First-principles data

| compound | functional | remark | result |
|---|---|---|---|
| orthorhombic SrZrO₃(010) on top of LaOF(001) | r2SCAN+rVV10 | - | work of separation 1.97 J/m²; shortest distance across 2.08 Å; interface dipole -1.62 eV |
| crystalline W₃ZrN₄ gate on HfSiO₄, with 2 O/nm² at the interface | r2SCAN | a learned potential made the glass; this method failed its lab check | effective work function 5.288 eV |
| Pt₃Ge(112) on top of Ac(110) | r2SCAN+rVV10 | - | work of separation 5.16 J/m²; shortest distance across 2.83 Å; contact potential 2.20 eV |
| In0.9375Al0.0625As0.75Sb0.25/Al0.25Ga0.75Sb on GaSb(001) | HSE06+SOC | - | electron barrier from the first layer into the second 0.962 eV; hole barrier from the first layer into the second -0.257 eV; calculated first layer's gap 0.175 eV; calculated second layer's gap 0.880 eV |
| TlSbTe₂(0001) on top of Ag₃PS₄(010) | r2SCAN+rVV10 | - | work of separation 0.33 J/m²; shortest distance across 3.02 Å; interface dipole -0.68 eV |
| BeTe(110) on PrScO₃(100) | r2SCAN+rVV10 with HSE06 band edges | 4f levels left out | valence offset (film less substrate) 3.05 eV; conduction offset (film less substrate) -0.63 eV |
| HfSn on an AlGaN₂(0001) substrate | r2SCAN | - | interface energy 0.03 J/m² |
| NbPt₂ on a Si(100) substrate | r2SCAN with HSE06 band edges | this method failed its lab check | electron barrier 0.71 eV; hole barrier 0.41 eV |
| P21212 Pd7Se4(110) on R3m MoS2(0001) | r2SCAN+rVV10 | - | shortest distance across 2.40 Å; interface dipole -0.02 eV |
| Zr on a 6H-SiC(0001) substrate | r2SCAN with HSE06 band edges | this method failed its lab check | electron barrier 1.03 eV; hole barrier 1.88 eV |
| SrO(100) on MgNb₂O₆(110) | r2SCAN+rVV10 with HSE06 band edges | - | valence offset (film less substrate) 1.57 eV; conduction offset (film less substrate) 1.16 eV |
| MgTi₂O₅(110) on GeAsSe(001) | r2SCAN+rVV10 with HSE06 band edges | - | valence offset (film less substrate) -1.43 eV; conduction offset (film less substrate) 0.74 eV |
| LaRu₂(111) on top of rhombohedral MoS₂(0001) | r2SCAN+rVV10 | - | shortest distance across 2.63 Å; interface dipole -1.86 eV |
| Mo(110) bonded to TaC(110) | r2SCAN+rVV10 | - | work of separation 5.20 J/m²; work of adhesion (at most twice the metal's surface energy) 5.20 J/m²; contact angle 57 degrees; spacing 1.97 Å |
| Hg₀.₁₂₅Zn₀.₆₂₅Cd₀.₂₅S–ZnSe heterointerface, pseudomorphic on Cd₀.₀₆₂₅Mg₀.₉₃₇₅S(001) | HSE06+SOC | - | electron barrier from the first layer into the second 0.440 eV; hole barrier from the first layer into the second -0.435 eV; calculated first layer's gap 2.301 eV; calculated second layer's gap 2.307 eV |
| NbNi₃ on a c-BN(110) substrate | r2SCAN with HSE06 band edges | this method failed its lab check | electron barrier 2.93 eV; hole barrier 2.85 eV |